Simulation summary

| Formula | Symmetry | System | Functional | Remark | Result |
|---|---|---|---|---|---|
| SnCuSb(1 1 0) | F4̄3m, No. 216 | film thickness 9.1 Å | GGA-PBEsol | - | electron work function 4.47 eV |
| Al₂VTi | P4/mmm, No. 123 | - | r²SCAN | - | average DOS within approximately ±0.4 eV of the Fermi level 0.699 states/eV per atom |
| Ru2RhAl3 | P4/mmm | Au substituting for Rh, 1 in 4 | r²SCAN | - | substitution energy E_sub 1.13 eV |
| AlGaSb₂ | P4̄m2, No. 115 | point defect Ge_Ga (site 1 of 2), 1 in every 6 substituted | r²SCAN | - | calculated max. energy gap near EF 0.411 eV; calculated energy of the lowest unoccupied state relative to the highest occupied state 0.000 eV |
| CdZn2O3 | Cc | (010) surface, 15.1 Å film | HISS | - | E_vac − E_CBM 4.14 eV |
| Au₄NiMg₂ | I4/mmm, No. 139 | point defect Li_Ni, 1 in every 4 substituted | r²SCAN | - | average DOS within approximately ±0.4 eV of the Fermi level 0.320 states/eV per atom |
| Tl₃SeF | P2₁/m, No. 11 | - | r²SCAN | - | calculated band-gap energy 0.66 eV |
| SnHg₂GeAs₂P₂ | C2, No. 5 | - | r²SCAN | - | E_mix (ref. Hg₂SnGeAs₄ and Hg₂SnGeP₄, both I4̄) 5.784 meV/atom |
| Bi₂SbSe₃ | P3̄m1, No. 164 | neutral point defect Va_Sb, 36-atom host supercell | r2SCAN+D3(BJ) | - | average outward displacement of the defect's nearest neighbors -0.312 Å; largest displacement magnitude among host-lattice atoms 0.321 Å |
| Zn₅MgO₆ | P4̄m2, No. 115 | neutral point defect Va_Mg, 48-atom host supercell | vdW-DF2 | doubtful: the moment doesn't fit the electron count, so bands are partly filled on this k-mesh | total spin magnetic moment of the cell 1.882 μB; largest on-site spin moment 0.310 μB |
| RuCaO₃(112̄0) | R3̄c, No. 167 | film thickness 5.5 Å | HSE | doubtful: the run may have ended in a false, metastable or unconverged electronic or spin state | net spin moment 0.00 Bohr magnetons per atom |
| Ni₂RhFe | I4/mmm, No. 139 | - | r²SCAN | - | polycrystalline longitudinal sound velocity 6.007 km/s; aggregate shear-wave velocity VS 3.170 km/s; Debye temperature from elastic wave velocities 462.6 K |